Computed values

crystal & space group & system & method & remark & result \\
\hline
bixbyite In₂O₃ & - & defect pair of titanium substituting for indium and a native oxygen interstitial, ground-state structure at each charge state q & HSE06 & not checked against measurements & min eig(P_ij), elastic dipole tensor, q = +1, E_F − E_VBM = 0 (positive for expansion) -2.8 eV; middle of the three eigenvalues of the elastic dipole P, charge state q = +1, Fermi level pinned at the VBM, P > 0 for expansion -0.5 eV; P_1 in the +1 charge state for E_F = E_v (elastic dipole principal values ordered P_1 ≥ P_2 ≥ P_3, positive for dilatation of the crystal) 1.8 eV \\
anatase TiO₂ & - & interstitial nickel & HSE06 & a lower state may be missing; less sure for a partly filled d or f shell; the host's gap is unsure; this method missed its lab check & (4+/3+) thermodynamic transition level above the valence band edge 0.77 eV; (4+/3+) thermodynamic transition level below the conduction band edge 2.91 eV; (3+/2+) thermodynamic transition level above the valence band edge 1.59 eV; (3+/2+) thermodynamic transition level below the conduction band edge 2.10 eV; (2+/+) thermodynamic transition level above the valence band edge 3.27 eV; (2+/+) thermodynamic transition level below the conduction band edge 0.41 eV \\
gas-phase ion-pair formation e⁻ + PHMe → PMe⁺ + H⁻ + e⁻ & - & - & ωB97M-V//ωB97X-D3(BJ) & not checked against measurements & thermochemical reaction threshold ΔE(0 K) 11.14 eV \\
monoclinic InGaZnO₄ & P2/m, monoclinic & defect pair of a missing oxygen atom and interstitial hydrogen, Ga and Zn ordered in rows, charge +1, Cs symmetry, local vibrational mode: the 2nd highest of 3 & HSE06 at r2SCAN's lattice & - & vibrational wavenumber in the harmonic approximation using a cell with 84 sites and a single k point 902 cm^-1 \\
a-SiO₂ with an areal fluorine density of 4.1×10¹⁴ cm⁻² & - & ligand transfer F* + AlCl(CH3)2 → Cl* + AlF(CH3)2, which hands Cl to a top Si atom (originally bonded to 3 O and 1 F), 1.45 nm² surface cell & r2SCAN+rVV10 & one patch of a glass that a learned potential made & ZPVE correction to the activation barrier from the adsorbed state -0.01 eV; ZPVE correction to the saddle-point energy relative to isolated reactants 0.02 eV; zero-point energy correction to the pre-reaction adsorption energy 0.03 eV; zero-point energy correction to the reaction energy, from separated reactants to separated products -0.02 eV \\
hexagonal LaCu₂ & P6/mmm, hexagonal & - & r2SCAN + Boltzmann transport & this method missed its lab check & electron-phonon resistivity at 373 K along [100] 21.0 micro-ohm cm; electrical resistivity due to phonon scattering at 373 K, current along c 35.4 micro-ohm cm; ρ_ph,avg at 373 K (average over directions) 24.3 micro-ohm cm \\
gas-phase reaction NHNH → H2 + N2 & - & - & ωB97M(2)//PBE0-D3(BJ) & not checked against measurements & enthalpy of reaction at 298 K -203.5 kJ mol⁻¹ \\
zincblende InAs & F-43m, cubic & selenium substituting for arsenic, net charge +1 e & r²SCAN & - & Se off-site displacement Δr 0.00 Å \\
gallium-doped ZrO₂, monoclinic P21/c polymorph, 6.25% cation-site substitution, 1.56% of O sites vacant as compensation & - & lattice-matched to the polar phase's (001) plane under +2% biaxial strain, own minimum-energy orientation, cation disorder from a single Zr₃₀Ga₂O₆₃ SQS & GGA-PBEsol & not checked against measurements & calculated band gap E_g (counting any defect levels) 3.59 eV \\
HfCp2Me2 adsorbed on amorphous Al2O3 with 7.2 OH per nm² & - & coverage 0.90 per nm², intact & r2SCAN+rVV10 & one small patch, and a learned potential made the glass; the surface is metastable, as it has a lower form & E_def(surface) 0.06 eV; ΔE_def of the adsorbate 0.03 eV; interaction energy of the deformed adsorbate and surface -1.09 eV; non-local dispersion part of the adsorption energy -0.62 eV \\
gaseous CoCl2Br⁺ & - & quartet, rearranged, cation of: bromodichlorocobalt & ωB97X-D3(BJ) & - & zero point energy (ZPE) 0.085 eV \\
cubic NiAl & Pm-3m, cubic & freestanding 0.2 nm thick membrane with (110) surface orientation, made, number of atomic layers N = 1 & RPBE on rescaled r2SCAN geometries & this method missed its lab check on elements' work functions & WF 4.59 eV \\
the aqueous conversion of [CoCl2(OH)(H2O)3] (octahedral, singlet) to [CoCl2(OH)(H2O)2] (trigonal bipyramidal, quintet) & - & balanced by liquid water & ωB97M-V/SMD//B3LYP-D4 with no outer waters & not checked against measurements; a closed shell was kept, though an open one is lower & ΔG°(25 °C) -8.7 kJ mol⁻¹ \\
a-SiO₂ on a-InGaZnO₄ & - & O atom (bonded to 2 Ga at 1.84 to 1.85 Å and 1 In at 2.37 Å; 1.9 Å from the defect's centre; 3.8 Å into the amorphous InGaZnO4 from the interface) at a Ga vacancy with added H (charge 0; 2.8 Å into the amorphous InGaZnO4 from the interface) in a stack & PBEsol ΔSCF on HSE06 geometries & atoms' shifts narrowly missed their lab check; one small model of the interface; includes a wider rearrangement of the stack & core-level shift (CLS) of O 1s from its mean binding energy inside the pristine (defect-free) amorphous InGaZnO₄ -0.03 eV; O 1s initial-state shift with respect to the average binding energy in the interior of the amorphous InGaZnO₄ without the defect -0.23 eV; final-state shift ΔE_FS(O 1s) vs. the mean line inside a-InGaZnO₄ without the defect 0.20 eV \\
cubic CoSi₂ & Fm-3m, cubic & manganese substituting for silicon & RPBE & it's magnetic in only some functionals & Mn defect site moment along the supercell's total magnetic moment 2.24 Bohr magnetons \\
thermal ALD of CuAl2 on Al-terminated θ-CuAl2(001) from [CuI]3, then Al(CH3)2Cl, then H2 & - & doses: 10 Pa for 2 s then 100 Pa for 10 s then 100 Pa for 10 s, with 5 s purges & a mean-field microkinetic model on RPBE//rev-vdW-DF2 (worse than guessing on published processes) & this model missed its lab check; growth from the precursor alone may be false; saturation is unsure, as dense layers rebuild the surface; self-limited growth, off the film's composition, with solid C favoured; the amount may depend on the film's assumed reach & net growth per cycle of aluminum at a deposition temperature of 300 °C 11 atoms/nm²; net growth per cycle of copper at a deposition temperature of 300 °C 19 atoms/nm² \\
4H-SiC & - & defect pair of boron substituting for carbon and fluorine substituting for carbon, 4H polytype, charge +1, spin 1/2, on the quasi-cubic site of C and the quasi-cubic site of C, about C1 symmetry, nucleus: Si with 4 C at 1.87 to 1.90 Å, 3.12 Å from the atom with the most spin & HSE06 & this charge is never the stable one & atomic spin population (Voronoi partitioning) 0.017 electrons; site-projected net spin of s character (PAW sphere) 0.010 electrons; N_p↑ − N_p↓ in the atom's PAW sphere 0.002 electrons; d-orbital spin population in the atom's PAW sphere 0.001 electrons \\
C₂H₄ adsorbed on bare TiSi₂(001), Strukturbericht type C54 & - & molecular adsorption, coverage 0.64 nm⁻² & optB88-vdW & not checked against measurements; the thin slab distorts; the surface is metastable, as it has a lower form & ΔE_ads (negative means binding) -1.46 eV \\
H-decorated O vacancy near the interface of amorphous Al₂O₃ on amorphous InGaZnO₄ & - & at a depth of 0.6 Å in amorphous Al₂O₃ from interface 1 & HISS & one site in one model; a lower structure may be missing; the passivant doesn't stay bonded at the defect; its depth differs with its charge; not checked against measurements & passivation reaction energy referenced to H₂ molecules, with the Fermi level at mid-gap of amorphous InGaZnO₄ (negative = exothermic) -1.90 eV \\
surface reaction Cu(CH₃)(ads) + H(ads) → Cu(ads) + CH₄(ads) on Cu(111) & - & - & RPBE//rev-vdW-DF2 & the saddle is only one stage's, and another may be higher; DFT didn't follow the whole path & E_a relative to separately adsorbed reactants 0.78 eV \\
monoclinic InAl₇N₈ & Cm, monoclinic & bismuth substituting for aluminum, ordered alloy, 2a site coordinated by 4 N at an average distance of 1.91 Å, Δμ_Bi = -0.17 eV and Δμ_Al = -3.06 eV relative to the elemental phases & r2SCAN with HSE06 band edges & the defect may not keep this charge in a larger cell; not checked against measurements & defect formation energy of the -2 charge state for E_F at the valence band edge 13.31 eV \\
H/Si(110) & - & reaction SiHCl3(g) + H* → SiHCl2* + HCl(g) (exchange with a surface group; the two bonds swap partners) at a surface Si atom, 1.25 nm² surface cell & transition-state theory on HSE06-D3(BJ)//r2SCAN+rVV10 & not checked against measurements & log10(k/s⁻¹) from the adsorbed state at 800 °C 1.5; log10(k/s⁻¹) from the adsorbed state at 1000 °C 3.3 \\
hexagonal GaP & P6₃mc, hexagonal & I2-type BSF on (0001), image separation of 51 Å & HSE06 on r2SCAN geometries & a shift away from the gap comes only from the repetition & calculated bandgap narrowing -0.006 eV; ΔE_VBM (E_VBM minus that of the perfect crystal) -0.008 eV; conduction band minimum relative to that of the pristine bulk -0.002 eV \\
the gas-phase reaction Y(OiPr)3 → Y(OiPr)2 + OiPr & - & - & r2SCAN-D4//PBE0-D3(BJ) & not checked against measurements & BDE at 298 K 438.3 kJ mol⁻¹ \\